First-principles data

The reaction O-H* + MoCp2H2 → O-MoH2(C5H5)* + CpH (MoCp2H2 = bis(cyclopentadienyl)dihydridomolybdenum) on methylated amorphous SiO2 (a model of SiOCH), with 2.8 Si-CH3 and 1.4 OH per nm² (1.45 nm² cell) was studied in r2SCAN+rVV10 (remark: this method missed its lab check on barriers; one patch of a glass that a learned potential made; the slab may have a lower form), where its E$_a$ from the adsorbed state equals 1.82 eV and its transition-state level, with the zero of energy at the separated reactants equals 0.93 eV.